First-principles data

monoclinic Ge2PN3 in P21 by optB88-vdW (remark: doubtful: it relaxed to a cell whose proportions differ from the given one's by over 8%) → formation energy referenced to the Pa-3 phases of GeN2 and GeP2 168.6 meV atom⁻¹